* bond cleavage in CHCHCHCHC* to yield CHCHC* and C2H2* on the Si-terminated HfSi(210) slab (bulk cell with b < c < a): harmonic transition-state theory on optB88-vdW//rev-vdW-DF2 (remark: the same calculation in rev-vdW-DF2 missed its lab check on barriers; a much lower path may exist) log10(kf/s⁻¹) at 200 °C -4.4, log10(kf/s⁻¹) at 300 °C -1.4, log10(kf/s⁻¹) at 400 °C 0.7, base-10 logarithm of the per-site reverse rate constant in s⁻¹ at 300 °C and unit coverages 1.3
* clean Rh(111), band of the bend of CH bonded to two C and Ru (mixed with the C-C stretch of CH bonded to two C and Ru; the 3rd highest in wavenumber of 6 such; 2 modes per cell) at the reacting site after the step RuCp2 → Ru(C5H5)* + C5H5*, A_cell = 1.0 nm²: r2SCAN+rVV10 (remark: the product may have lower forms) assigned motion's contribution to the vibrational band 75 %
* pristine MgO (100) facet, C atom (in a molecule with no bond to the surface; bonded to 3 H and N; one of 6 alike) of intact adsorbed HfCp(NMe2)3, coverage = 0.71/nm2: PBEsol ΔSCF on r2SCAN+rVV10 geometries (remark: not checked against measurements) BE(C 1s) − BE(C 1s of C bound to 3 H and one N in gas-phase HfCp(NMe2)3) -0.35 eV
* single antimony solute atom on a substitutional site 5.2 Å below the (111) surface of molybdenum: rev-vdW-DF2 Sb z-coordinate relative to the top atoms of the clean slab (positive towards vacuum) -5.10 Å, off-center displacement of Sb 0.10 Å, shortest Sb–Mo distance 2.74 Å, Sb Bader charge -0.35 e, maximal displacement magnitude among host atoms 0.13 Å
* third intermediate in the aqueous cleavage of the Si-Si bond of SiF3-Si(SiH3)(GeH3)2 (a cluster model of SiGe) by OH⁻, 3 further explicit waters, etchant at 1 mol/L, associative path; at this point: with the bond broken and a new group on the center: B3LYP-D4/C-PCM silicon–silicon separation along the bond to the leaving group 4.718 Å, new Si–O bond length 1.557 Å, angle subtended at the central atom by the added group and the leaving group 66 °
* c-BN, C-on-B substitution neighboring an O-on-N substitution, q = -1, point group Cs: r²SCAN average distance between the defect C atom and 2 neighboring N atoms 1.438 Å, average distance between the defect O atom and 2 neighboring B atoms 1.458 Å, net spin magnetic moment 1 Bohr magnetons
* amorphous oxide with a metal composition of In:Ga:Zn = 3:2:1, O atom (bonded to 3 In and 1 Zn; 3.43 Å from the defect) at interstitial H (charge -1; as a hydroxyl; nearest metals Ga at 2.3 Å, In at 2.5 Å, Ga at 2.5 Å, In at 2.6 Å and In at 2.9 Å): r²SCAN (remark: such values missed their lab check; a learned potential made the glass; metals trap two of the electrons, and in HSE06 such forms are almost never as stable as charge +1; includes a lasting rearrangement of the glass) oxygen-17 quadrupolar coupling C_Q 2.90 MHz, electric field gradient asymmetry parameter 0.20
* pre-reaction complex of the gas-phase protolysis Ga(C2H5)(OH)2 + H2O → Ga(OH)3 + C2H6, singlet spin state: ωB97X-D3(BJ) gallium–carbon distance for the bond that the reaction cleaves 1.95 Å, MBO(Ga–C) for the bond broken during the reaction 1.03, hydrogen–oxygen distance for the bond that the reaction cleaves 0.97 Å, MBO(H–O) for the bond broken during the reaction 0.94, r(Ga–O) for the bond made in the reaction 2.16 Å, Mayer bond order (MBO) of the Ga–O bond created during the reaction 0.36
* free-standing rutile (P42/mnm) GeO2(110) slab with 6 cation layers, 2×1 in-plane supercell, unpassivated: one-shot HSE06 on r2SCAN+rVV10 orbitals and geometries (remark: not checked against measurements) surface energy σ (mean of both faces) 1.05 J m⁻², energy above the bulk P42/mnm rutile phase 195.4 meV per cation
* AlH(CH3)2 on N(CH3)2-covered, Al-terminated Al3Ti(110) (N(CH3)2 coverage 3.6 nm⁻²), lateral cell area: 1.4 nm²: optB88-vdW//rev-vdW-DF2 (remark: the same calculation in rev-vdW-DF2 missed its lab check on clean surfaces; the layer rearranges into a higher form than its reference, and a lower one may exist; an adsorbed state may be short-lived; it may split as it lands) binding energy to the surface (negative if bound) -1.25 eV
* gas-phase dissociative electron attachment e⁻ + TiCl4(NCMe) → TiCl3(NCMe)⁻ (rearranged) + Cl, NCMe: acetonitrile: ωB97M-V//ωB97X-D3(BJ) (remark: not checked against measurements) thermochemical threshold at 0 K 0.69 eV
* carbon-depositing step CNH2* → NH2* + C* on silicon-terminated Mo5Si3(110): harmonic transition-state theory on optB88-vdW//rev-vdW-DF2 (remark: the same calculation in rev-vdW-DF2 missed its lab check on barriers) log10(kf/s⁻¹) at 200 °C -5.5, log10(kf/s⁻¹) at 300 °C -2.3, log10(kf/s⁻¹) at 400 °C 0.0, base-10 logarithm of the per-site reverse rate constant in s⁻¹ at 300 °C and unit coverages -1.8